DFT results

[revPBE] H2PbRu2As2O10 (space group C2/m) (remark: not the ground state): calculated band gap = 0.18 eV